Q: What does GGA-PBEsol give for the (11-20) face of MgPbS2 (space group R-3m) (3.9 Å film)?
A: The calculated E_gap is 2.65 eV.

Task: estimate the HSE06 hybrid DFT result for Zr2TiPd3GeSi2 (space group Imm2).
Answer: calculated E_gap 0.99 eV